1. the reaction SiF2(CH3)2* → SiF(CH3)2* + F* on Ru(0001): rev-vdW-DF2 (remark: not checked against measurements) ΔE of reaction with adsorbates at infinite separation 0.33 eV